First-principles data

InMe3 adsorbed on Ge(110), with one H on each top Ge atom (coverage 0.74 per nm², intact) was studied in r²SCAN+rVV10, where its length of the shortest adsorbate-to-surface In-H bond equals 2.33 angstrom.